[rev-vdW-DF2] ordered Sn0.5Ge0.5O (space group No. 129), +4.5% biaxial strain in the (001) plane: average volume per atom = 17.0 Å^3/atom
[PBE+D3(BJ)] YSb3Te6 (space group No. 160): formation energy from the elements = -0.43 eV/atom